DFT results

Within TASK, NiCu5 (space group No. 12) is found to have a D(E) averaged from about 0.2 eV below to about 0.2 eV above EF of 0.407 states/eV per atom.
a (001)-oriented BaIrIn2 surface (space group No. 63) (thickness t = 4.0 Å) was studied in DFT-PBEsol, where its D(E) averaged from about 0.2 eV below to about 0.2 eV above EF equals 1.004 states/eV per atom.
Within r2SCAN+SOC, platinum (Pt) is found to have a D(E) averaged from about 0.2 eV below to about 0.2 eV above EF of 1.592 states/eV per atom and a mean carrier speed at the Fermi energy of 4.080 10⁵ m/s.
Within DFT (LDA), a (101)-oriented Ta4IrCo surface (space group No. 124) (thickness t = 5.9 Å) is found to have a D(E) averaged from about 0.2 eV below to about 0.2 eV above EF of 1.074 states/eV per atom.
Within DFT-PBEsol, a thin (10-11)-oriented layer of Cr2Rh2C (around 9 Å in thickness, indices relative to the ordered structure's axes, outermost Cr exchanged for Fe) is found to have a D(E) averaged from about 0.2 eV below to about 0.2 eV above EF of 0.956 states/eV per atom, a spin polarization P close to the Fermi level of -7.88 % and a max. atomic spin moment ms of 1.974 Bohr magnetons.
Within MVS, CsCo2S2 (space group I4/mmm) is found to have a D(E) averaged from about 0.2 eV below to about 0.2 eV above EF of 0.588 states/eV per atom, a spin polarization P close to the Fermi level of -99.98 % and a max. atomic spin moment ms of 2.262 Bohr magnetons.
a (101)-oriented MoCuAl4 surface (space group No. 123) (thickness t = 10.1 Å) was studied in HISS, where its D(E) averaged from about 0.2 eV below to about 0.2 eV above EF equals 0.437 states/eV per atom.
PtPdNi2 (space group No. 160) was studied in DFT-HSE06, where its D(E) averaged from about 0.2 eV below to about 0.2 eV above EF equals 0.404 states/eV per atom, its spin polarization P close to the Fermi level equals -37.07 % and its max. atomic spin moment ms equals 1.237 Bohr magnetons.
a (010)-oriented TiBi2 surface (space group No. 70) (thickness t = 5.1 Å) was studied in DFT-PBEsol, where its D(E) averaged from about 0.2 eV below to about 0.2 eV above EF equals 0.974 states/eV per atom.
Within DFT-HSE06, a (110)-oriented Hf2RuRh surface (space group No. 123) (thickness t = 9.1 Å) is found to have a D(E) averaged from about 0.2 eV below to about 0.2 eV above EF of 0.291 states/eV per atom.
Within DFT-PBEsol, a (110)-oriented VNi5 surface (space group No. 12) (thickness t = 12.5 Å) is found to have a D(E) averaged from about 0.2 eV below to about 0.2 eV above EF of 1.077 states/eV per atom.
Within DFT-PBEsol, a thin (010)-oriented layer of Ca2PtP (around 9 Å in thickness, indices relative to the ordered structure's axes, outermost Ca exchanged for Sr) is found to have a D(E) averaged from about 0.2 eV below to about 0.2 eV above EF of 0.487 states/eV per atom.